Simulation summary

Task: estimate the r2SCAN with spin–orbit coupling result for Sc4MnRu3 (space group I4/mmm).
Answer: orbital moment μL of Sc for spins parallel to [0 1 −0.89] -0.002 Bohr magnetons, orbital moment μL of Mn for spins parallel to [0 1 −0.89] 0.014 Bohr magnetons and m_orb(Mn) for M ∥ a 0.016 Bohr magnetons

Q: What does r²SCAN give for tetragonal LaScIr2Al (space group I-4m2)?
A: The principal EFG component Vzz at the Ir site is 25.1 ×10²¹ V/m², the (Vxx − Vyy)/Vzz at the Ir site is 0.99, the modulus of the iridium nuclear quadrupole coupling e²Qq/h is 496 MHz and the highest zero-field quadrupole resonance frequency of the Ir nuclei is 286 MHz.

Task: estimate the r2SCAN+rVV10 result for monoclinic C8H5F (space group P21/c).
Answer: mean atoms-in-molecules (AIM) charge on H 0.09 e

Task: estimate the r2SCAN with HSE06 band edges result for O_i in C-type scandium oxide (Δμ at the growth limit of lowest defect ΔHf).
Answer: formation energy at the VBM for charge state +2 1.25 eV and formation energy at the VBM for charge state +1 1.47 eV

Task: estimate the r2SCAN with HSE06 band edges result for O_i in monoclinic Rb2Bi2(SeO3)3F2 (space group Cm) (Δμ at the growth limit of lowest defect ΔHf) (remark: further charges may be stable).
Answer: defect formation energy at mid-gap 0.85 eV

Q: What does r²SCAN give for trigonal AgPtSbO6 (space group P-31c)?
A: The maximum magnon velocity is 46 km s⁻¹.

Task: estimate the HSE06 result for the Vac_O–Vac_O center in theta-alumina (space group C2/m) (remark: v_O–v_O(+4) is lower with its parts further apart; v_O–v_O(+4) may not be converged).
Answer: trap level Et − Ev (+2/+4) 2.49 eV and trap depth Ec − Et (+2/+4) 4.09 eV

Task: estimate the r²SCAN result for cubic Ca3Ni6Si2 (space group Im-3m).
Answer: plasma frequency ωp 2.51 eV, square root of the mean-square Fermi velocity 2.86 ×10⁵ m/s and interconnect figure of merit ρλ 24.2 ×10⁻¹⁶ Ω m²

Task: estimate the r2SCAN with HSE06 band edges result for Vac_O in cubic magnesium orthosilicate (Mg2SiO4) (space group Fd-3m).
Answer: trap level Et − Ev (+1/+2) 2.99 eV and trap depth Ec − Et (+1/+2) 3.99 eV

Task: estimate the r2SCAN+rVV10 with HSE06 band edges result for orthorhombic Ge2ON2(010)/cubic PbSe(100) (remark: this method missed its lab check).
Answer: electron barrier from PbSe into Ge2ON2 2.23 eV

Q: What does r2SCAN+U shifted to the HSE06 gap give for monoclinic BaMn8O16 (space group P2/c)?
A: The direct optical absorption coefficient α at λ = 589 nm is 17 per μm.

Q: What does r²SCAN give for the 189Os Mössbauer spectrum of KCoOsP2 (space group I-4m2)?
A: The isomer shift δ at the Os site referred to the iridium-189 source is -0.25 mm/s, the quadrupole coupling eQV_zz at the Os site is 13.37 mm/s, the principal EFG component Vzz at the Os site is 18.8 ×10²¹ V/m² and the (Vxx − Vyy)/Vzz at the Os site is 0.00.

Task: estimate the r2SCAN with spin–orbit coupling result for tetragonal Cs3Mn2Br7 (space group I4/mmm).
Answer: m_orb(Mn) for M ∥ c 0.013 Bohr magnetons and orbital moment μL of Mn with magnetisation parallel to [1 −1 0] 0.014 Bohr magnetons

Task: estimate the r²SCAN result for SrRh2IrGa4 (space group R-3m).
Answer: principal EFG component Vzz at the Ir site -3.91 ×10²¹ V/m², (Vxx − Vyy)/Vzz at the Ir site 0.00, modulus of the iridium nuclear quadrupole coupling e²Qq/h 77.2 MHz and highest zero-field quadrupole resonance frequency of the Ir nuclei 38.6 MHz

Task: estimate the r2SCAN with spin–orbit coupling result for hexagonal La3MnAl3Si2 (space group P-62m).
Answer: m_orb(La) for M ∥ c -0.005 Bohr magnetons, m_orb(Mn) for M ∥ c -0.009 Bohr magnetons and m_orb(Mn) for M ∥ a 0.004 Bohr magnetons

Task: estimate the r2SCAN+rVV10 result for the cubic CoSi(111)/hexagonal SrTa4O11(11-20) interface (remark: this method failed a lab check: work of separation).
Answer: W_sep 1.21 J m-2

Q: What does r²SCAN give for skutterudite cobalt triantimonide (temperature: 600 K)?
A: The phonon frequency below which 50% of the heat is carried for a grain size of 100 nm is 56 cm⁻¹ and the phonon frequency below which 90% of the heat is carried for a grain size of 100 nm is 129 cm⁻¹.

Task: estimate the r²SCAN result for a-Fe0.71B0.17Ta0.12 (remark: a learned potential made the glass; the density missed its lab check).
Answer: elastic modulus (E) 145.560 GPa, mean coordination by solid-angle shells 12.140 and mean bond length by solid-angle shells 2.534 Å

Task: estimate the r²SCAN result for tetragonal SrLaZn (space group I4mm).
Answer: plasma frequency ωp 2.09 eV, square root of the mean-square Fermi velocity 2.87 ×10⁵ m/s, interconnect figure of merit ρλ 33.1 ×10⁻¹⁶ Ω m², plasma frequency along the direction where it is lowest 0.71 eV, maximum plasma frequency 2.52 eV and best-axis ρλ 23.2 ×10⁻¹⁶ Ω m²

Q: What does r2SCAN with spin–orbit coupling give for holes in Cd5SeS4 (space group R3m)?
A: The maximum PF/τ at 900 K is 17 ×10¹⁰ W/(m K² s).

Q: What does r²SCAN give for Ca13Rh2 (space group P-1)?
A: The electron count per formula unit in the interstitial region is 0.50.

Task: estimate the r2SCAN+rVV10 with HSE06 band edges result for C_O in orthorhombic Te2SO7 (space group Pmn21) (4b (0.24, 0.91, 0.87)) (remark: further charges may be stable).
Answer: PL FWHM (300 K, electron capture, initial charge +2) 0.67 eV

Task: estimate the r²SCAN result for Sc4RhAl (space group F-43m).
Answer: electron count per formula unit in the interstitial region 0.13

Task: estimate the r2SCAN+rVV10 shifted to the HSE06 gap result for monoclinic Rb2NpCl2F4 (space group C2/m).
Answer: direct optical absorption onset E_onset at 10 μm⁻¹ 7.44 eV

Q: What does r2SCAN+U give for tetragonal CrTiIrO6 (space group P42nm)?
A: The (Vxx − Vyy)/Vzz at the Cr site is 0.25.

Q: What does r²SCAN give for orthorhombic Y3O2(SeO3)2Cl (space group Pnma)?
A: The root-mean-square displacement of yttrium atoms along a at 298 K is 0.083 Å, the r.m.s. amplitude of vibration of yttrium parallel to the b axis at 298 K is 0.079 Å, the rms displacement of Y along c at 298 K is 0.078 Å, the root-mean-square displacement of selenium atoms along a at 298 K is 0.096 Å, the r.m.s. amplitude of vibration of selenium parallel to the b axis at 298 K is 0.078 Å and the rms displacement of Se along c at 298 K is 0.089 Å.

Task: estimate the HSE06 with spin–orbit coupling result for holes in monoclinic Re2SbO6 (space group C2/c).
Answer: thermopower at 600 K for a doping level of 1e+18 cm⁻³ -6 μV/K, thermopower at 600 K for a doping level of 1e+19 cm⁻³ -6 μV/K, thermopower at 600 K for a doping level of 1e+20 cm⁻³ -6 μV/K and thermopower at 600 K for a doping level of 1e+21 cm⁻³ -8 μV/K

Q: What does r²SCAN give for monoclinic MgSeO3·2H2O (space group P21/c)?
A: The electron polaron mass is 7.8 m_e.

Task: estimate the r²SCAN result for 197Au Mössbauer spectroscopy of monoclinic Cs4AgAuO (space group P21/m).
Answer: ΔEQ(Au) 0.29 mm/s, principal EFG component Vzz at the Au site 2.57 ×10²¹ V/m² and (Vxx − Vyy)/Vzz at the Au site 0.68

Q: What does r²SCAN give for delafossite AgScO2 (space group R-3m)?
A: The hole effective mass including the polaron correction is 1.5 m_e.

Task: estimate the MS2 result for Heusler Cu2MnIn.
Answer: heat of formation 0.0 eV/atom

Q: What does r2SCAN with HSE06 band edges give for F_O in monoclinic GeNb2O6 (space group Cc) (4a site (0.06, 0.08, 0.29), most favorable growth conditions for the defect) (remark: further charges may be stable)?
A: The defect formation energy at mid-gap is 0.04 eV.